Calculated properties

transition-state theory on optB88-vdW//r²SCAN+rVV10 gives the reaction Si3H8 → SiH(SiH3)2* + H* on amorphous HfO2 with 6.7 OH per nm² (1.19 nm² cell, gas at 10 Pa) (remark: r2SCAN+rVV10 missed its lab check on sticking probabilities; one patch of a glass that a learned potential made; with estimated vibrations) a log10 of the rate constant of the reaction from the adsorbed state in s⁻¹ (250 °C) of 0.4.